Calculated properties

tetragonal MnCdGe in P4/nmm, in the CdMnSi lattice by r2SCAN+rVV10 -> DOS within ~0.4 eV of E$_{F}$ 0.507 states/eV per atom